With rev-vdW-DF2, we obtain for an ordered monolayer of the carboxylic acid C11H5F17O2 (R-COOH → RCOO* + ½ H2, R = 1H,1H,2H,2H-perfluorodecyl) on clean Cu(111) (3.64 molecules per nm², 2 per cell) (remark: this kind of calculation missed its lab check) a monolayer thickness (from the uncoated surface's top atom to the molecules', not counting H) of 15.4 Å.